Calculated properties

Ti5N3H2 in R-3m, No. 166 by r2SCAN -> ΔEf -1.38 eV per atom
BaCu6Ge2 in P4/mmm by r2SCAN -> ΔEf -0.14 eV per atom
lanthanum cobalt ruthenium silicide (La4Co3RuSi4) in P-4m2, No. 115 by r2SCAN -> ΔEf -0.69 eV per atom
C6H9ClN2 in P-1 by r2SCAN+rVV10 -> ΔEf -0.10 eV per atom
TbBe13 intermetallic in Fm-3c, No. 226 by r2SCAN -> ΔEf -0.20 eV per atom
Sr3TeO4Br2 in Amm2, No. 38 by r2SCAN -> ΔEf -2.45 eV per atom
Sc2CrMn3 intermetallic in C2, No. 5 by r2SCAN -> ΔEf -0.09 eV per atom
HNO3 in P21/c, No. 14 by r2SCAN+rVV10 -> ΔEf -0.51 eV per atom